Q: What does PBEsol give for Zr4RuAlN2 (P-6m2)?
A: The second-order elastic constant C33 is 314.5 GPa, the second-order elastic constant C44 is 77.09 GPa, the VRH Poisson's ratio is 0.271, the vL (polycrystal) is 6.534 km/s, the S-wave velocity of the polycrystalline material is 3.660 km/s and the elastic Debye temperature θD is 487.7 K.

Q: What does PBEsol give for ZrTiAs2 (P63mc)?
A: The second-order elastic constant C33 is 215.7 GPa, the second-order elastic constant C44 is 123.3 GPa, the VRH Poisson's ratio is 0.260, the vL (polycrystal) is 5.896 km/s, the S-wave velocity of the polycrystalline material is 3.356 km/s and the elastic Debye temperature θD is 421.4 K.

Q: What does PBEsol give for ScRuGa (P-62m)?
A: The second-order elastic constant C33 is 208.2 GPa, the second-order elastic constant C44 is 65.96 GPa, the VRH Poisson's ratio is 0.324, the vL (polycrystal) is 5.542 km/s, the S-wave velocity of the polycrystalline material is 2.829 km/s and the elastic Debye temperature θD is 375.6 K.

Task: estimate the PBEsol result for Sc3Ir2In3 (P-62m).
Answer: second-order elastic constant C33 143.3 GPa, second-order elastic constant C44 56.07 GPa, VRH Poisson's ratio 0.307, vL (polycrystal) 4.369 km/s, S-wave velocity of the polycrystalline material 2.305 km/s and elastic Debye temperature θD 286.2 K

Task: estimate the HSE12s result for Pd₂RhIn₃ (P-3m1).
Answer: second-order elastic constant C33 221.5 GPa, second-order elastic constant C44 29.65 GPa, VRH Poisson's ratio 0.397, vL (polycrystal) 4.167 km/s, S-wave velocity of the polycrystalline material 1.724 km/s and elastic Debye temperature θD 225.8 K

Task: estimate the PBEsol result for TaSi₂C₃ (P6₃mc).
Answer: second-order elastic constant C33 463.7 GPa, second-order elastic constant C44 62.17 GPa, VRH Poisson's ratio 0.284, vL (polycrystal) 7.387 km/s, S-wave velocity of the polycrystalline material 4.059 km/s and elastic Debye temperature θD 596.0 K

Task: estimate the r²SCAN result for TiHf₂B₆ (P6/mmm).
Answer: second-order elastic constant C33 465.4 GPa, second-order elastic constant C44 264.9 GPa, VRH Poisson's ratio 0.129, vL (polycrystal) 8.102 km/s, S-wave velocity of the polycrystalline material 5.289 km/s and elastic Debye temperature θD 815.9 K

Q: What does LDA give for Pt₄S₇Te (R3m)?
A: The second-order elastic constant C33 is 110.4 GPa, the second-order elastic constant C44 is 26.50 GPa, the VRH Poisson's ratio is 0.305, the vL (polycrystal) is 3.496 km/s, the S-wave velocity of the polycrystalline material is 1.851 km/s and the elastic Debye temperature θD is 224.9 K.

Q: What does PBEsol give for SrPdSi3 (I4mm)?
A: The second-order elastic constant C33 is 156.8 GPa, the second-order elastic constant C44 is 59.73 GPa, the Drude ħω_p (rms average over x, y and z) is 5.162 eV, the ωp (basal plane) is 5.663 eV, the Drude plasma energy ħω_p along the c axis is 3.973 eV and the orientationally averaged ρλ figure of merit is 14.93 10⁻¹⁶ Ω m².

Q: What does PBEsol give for TaV₂N₃ (R32)?
A: The second-order elastic constant C33 is 902.6 GPa, the second-order elastic constant C44 is 261.4 GPa, the VRH Poisson's ratio is 0.211, the vL (polycrystal) is 8.419 km/s, the S-wave velocity of the polycrystalline material is 5.095 km/s and the elastic Debye temperature θD is 800.5 K.

Task: estimate the HSE06 result for BaCdSn (P6₃/mmc).
Answer: second-order elastic constant C33 38.41 GPa, second-order elastic constant C44 24.35 GPa, VRH Poisson's ratio 0.196, vL (polycrystal) 3.398 km/s, S-wave velocity of the polycrystalline material 2.090 km/s and elastic Debye temperature θD 210.9 K

Task: estimate the PBEsol result for Ta2Nb2C3 (R3m).
Answer: second-order elastic constant C33 507.9 GPa, second-order elastic constant C44 99.20 GPa, VRH Poisson's ratio 0.293, vL (polycrystal) 6.405 km/s, S-wave velocity of the polycrystalline material 3.463 km/s and elastic Debye temperature θD 500.2 K